Simulation summary

Compound; Case; Method; Remark; Result
cuprite Cu2O; H–H complex (H_i–H_i), charge 0, C1 symmetry, local vibrational mode: the 2nd highest of 6 found about its light atoms, mainly a stretch of Cu-H; DFT (r2SCAN); "the structure may be metastable in r2SCAN; the defect has a further local mode, which wasn't calculated; rough, as the stretch pulls hard on its neighbours"; "isotope shift of the harmonic frequency on replacing both H atoms of the defect with D -430.8 cm^-1; harmonic isotopic frequency ratio ω_H/ωD (D substituted at both H sites of the defect) 1.403"
zircon-type HfSiO4; N–H complex (N_O–H_i), charge 0, C1 symmetry, local vibrational mode: the 2nd highest of 3, a bend or wag of H across its bond to N; DFT (r2SCAN); may lie within the host's longitudinal optical band; "ν_harm(¹⁵N) − ν_harm(¹⁴N) for isotopic substitution of the defect N -4.9 cm^-1; harmonic frequency shift on substituting ³⁰Si for ²⁸Si at a neighboring site 1.70 Å from the defect N atom -1.0 cm^-1"
cubic In2O3; C–Mo complex (CO–MoIn), charge +3, C1 symmetry, local vibrational mode: the highest of 2, an asymmetric O-C-Mo stretch; DFT (r2SCAN); its lab check passed, but had no case like this; "change in harmonic wavenumber when the defect's carbon-12 atom is replaced by carbon-13 -36.8 cm^-1; ¹⁶O → ¹⁸O isotope shift of the harmonic frequency for an O atom 1.33 Å from the defect C atom -17.6 cm^-1"
CuAu-type InGaAs2; C substituting for As (CAs), In and Ga in alternate (001) planes (the real alloy is mostly random), charge -1, C2v symmetry, local vibrational mode: the 3rd highest of 3; DFT (r2SCAN); -; change in harmonic wavenumber when the defect's carbon-12 atom is replaced by carbon-13 -19.3 cm^-1